First-principles data

r2SCAN meta-GGA predicts that the (11-1) face of monoclinic TaTi2C2 (C2/c, No. 15) has a surface energy of 2.62 J/m2.